{"compound": "BiAlSn2O8", "space_group": "Immm", "method": "r²SCAN", "shear modulus [GPa]": 93, "Young's modulus [GPa]": 241}
{"compound": "trigonal H2Si2C2O", "space_group": "P-3m1, No. 164", "method": "r2SCAN+rVV10", "shear modulus [GPa]": 55, "Young's modulus [GPa]": 131}
{"compound": "tetragonal VO(AsO4)", "space_group": "P4/n, No. 85", "method": "r2SCAN+rVV10", "shear modulus [GPa]": 48, "Young's modulus [GPa]": 109}
{"compound": "Sn2TeS", "space_group": "P21/m", "method": "r2SCAN+rVV10", "shear modulus [GPa]": 17, "Young's modulus [GPa]": 43}